Formula & Space group & System & Theory & Remark & Result & measured \\
\hline
AlB2-type VB$_{2}$ & P6/mmm & - & PBEsol & - & ρλ along the c-axis 6.329 10⁻¹⁶ Ω m² & - \\
MgZnCl4 & P2/m & sheet, 1 layer & PBE+D3(BJ) & - & valence band maximum below the vacuum level 7.90 eV & - \\
InCu$_{2}$ScO$_{4}$(11$\bar{2}$0) slab & P$\bar{3}$m1 & slab thickness = 6.4 Å & LDA & - & valence band maximum below the vacuum level 4.84 eV & - \\
BiScO$_{2}$Te & I4mm & Pb substitutional on Bi ($\mathrm{Pb_{Bi}}$), 1-in-5 replacement & PBE & - & unit-cell edge length a 3.855 angstrom; c 12.80 angstrom; ⟨d$_{NN}$⟩ (dopant site, 4-fold coordination) 2.490 angstrom; per-atom volume change ΔV/V$_{0}$ 1.919 % & - \\
ZnMn$_{2}$S$_{3}$ & Immm & - & LDA & not the ground state & DOS within ~0.2 eV of E$_{F}$ 0.514 states/eV per atom; spin polarization near the Fermi level -13.12 %; largest local spin magnetic moment μ$_{spin}$ 4.300 μ_B & - \\
CuAu-ordered Al$_{0.5}$Ga$_{0.5}$As & P$\bar{4}$m2 & neutral Al vacancy ($\mathrm{V_{Al}}$), pure-element reservoirs, 32-atom supercell & PBE & - & defect formation energy 3.85 eV & - \\
ScSbSeSTe & - & two-dimensional structure & PET-MAD-S 1.6 (machine-learned potential) & - & formation energy -0.96 eV per atom & - \\
BiSnSbTe$_{4}$ & R3m & neutral Sb vacancy ($\mathrm{V_{Sb}}$), pure-element reservoirs, 28-atom supercell & rev-vdW-DF2 & - & defect formation energy 1.49 eV & - \\
2H-GaAs(10$\bar{1}$0) slab & - & slab thickness = 3.4 Å & r2SCAN & - & valence band maximum below the vacuum level 5.53 eV & GaAs (F-43m): ionisation energy 5.56 eV \\
GaInSTe & Pmn2$_{1}$ & - & PBEsol & without LO-TO splitting & ω$_{max}$(Γ) 295 cm⁻¹ & - \\
In2SeS & P3m1 & sheet, 4 layers & PBE+D3(BJ) & - & cleavage energy 0.32 J/m2 & - \\
ordered Ga$_{0.5}$Al$_{0.5}$N & P4/mmm & - & PBEsol & - & formation energy -0.75 eV per atom & - \\
Ti$_{2}$SrBaO$_{6}$ & P4/mmm & - & SCAN & doubtful: it includes the strain energy of another functional's geometry & formation energy -3.50 eV per atom & - \\
ZrWN2 & P-6m2 & (11-20) surface, 7.3 Å film & r2SCAN & - & work function Φ 2.77 eV & - \\
WNb$_{2}$CN$_{2}$ & P3m1 & P substitutional on N ($\mathrm{P_{N}}$) (next to 6 Nb), 1-in-8 replacement & PBEsol & - & unit-cell edge length a 2.958 angstrom; c 8.682 angstrom; ⟨d$_{NN}$⟩ (dopant site, 6-fold coordination) 2.336 angstrom; per-atom volume change ΔV/V$_{0}$ 3.876 % & - \\
CuPt$_{3}$(1 1 0) slab & Pmmm & slab thickness = 9.0 Å & PBE & - & γ$_{surf}$ 1.39 J/m2 & - \\
C$_{2}$Si(11$\bar{2}$0) slab & P3m1 & slab thickness = 5.9 Å & MACE-MPA-0 (machine-learned potential) & - & γ$_{surf}$ 0.78 J/m2 & - \\
Ge$_{2}$SbScSe$_{5}$ & P3m1 & two-dimensional structure, 1 ML & LDA & - & theoretical min. direct gap 0.737 eV & - \\
Ga5AlP6 & P3m1 & neutral P vacancy (site 5 of 6), 36-atom cell & r2SCAN & - & total magnetization of the cell 1 μ_B; largest local spin magnetic moment μ$_{spin}$ 0.062 μ_B & - \\
GeBiSbTe4 & C2/m & - & HSE06 & - & theoretical min. direct gap 0.712 eV & GeBiSbTe4 (trigonal, R-3m): band gap 0.2 eV \\
PdLi$_{2}$H$_{4}$ & I4/mmm & - & LDA & without LO-TO splitting & ω$_{max}$(Γ) 1918 cm⁻¹ & - \\
Ga$_{3}$SbAs$_{2}$(11$\bar{2}$0) slab & P3m1 & slab thickness = 6.3 Å & HSEsol & - & valence band maximum below the vacuum level 5.30 eV & - \\
ordered Hf$_{0.5}$Zr$_{0.5}$Si$_{2}$ & Pmma & - & PBE & - & unit-cell edge length a 3.671 angstrom; b 3.693 angstrom; c 14.70 angstrom; theoretical density 6.367 g/cm3; mean nearest-neighbour distance 2.578 angstrom; min. internuclear distance 2.411 angstrom & - \\
bcc W & - & - & PET-MAD-S 1.6 (machine-learned potential) & - & isotropic shear modulus μ (Hill approximation) 125.8 GPa; polycrystalline Young's modulus (Hill) 319.9 GPa; single-crystal elastic constant C11 410.2 GPa; single-crystal elastic constant C12 145.5 GPa; single-crystal elastic constant C44 121.5 GPa & shear modulus 160 GPa (isotropic-solid value), Young's modulus 410 GPa (wire), C11 501 GPa (bcc), C12 205 GPa (cubic, single crystal, 298 K, adiabatic), C44 152 GPa (single crystal, 298 K) \\
spinel Y$_{2}$MgSe$_{4}$ & - & Hf substitutional on Y ($\mathrm{Hf_{Y}}$), with 25% hafnium & PBE & - & theoretical maximum gap around the Fermi energy 1.131 eV; theoretical E$_{gap}$ (HOMO-LUMO) 0.000 eV & - \\
zinc-blende CdS & F-43m & (110) surface, 12.4 Å film & r2SCAN & - & γ$_{surf}$ 0.46 J/m2 & - \\
β-GaS & - & two-dimensional structure, 2-layer-thick film & vdW-DF2 & - & cleavage energy 0.25 J/m2 & - \\
AlB2-type YB$_{2}$ & - & La substitutional on Y ($\mathrm{La_{Y}}$), 1-in-8 replacement & r2SCAN & - & substitution energy 1.67 eV & - \\
Ru(1 1 1) slab & Fm$\bar{3}$m & slab thickness = 6.6 Å & PBE & - & DOS within ~0.2 eV of E$_{F}$ 0.999 states/eV per atom & - \\
GaAl2P2As & Imm2 & (010) surface, 5.9 Å film & PBE & - & γ$_{surf}$ 0.95 J/m2 & - \\
SiSn & F-43m & neutral Si-on-Sn antisite, 32-atom cell, Sn-rich & RPBE & doubtful: it includes the strain energy of another functional's geometry & defect formation energy -0.76 eV & - \\
NiPd(11$\bar{2}$0) slab & R$\bar{3}$m & slab thickness = 8.1 Å & EAM (force field) & - & γ$_{surf}$ 1.76 J/m2 & - \\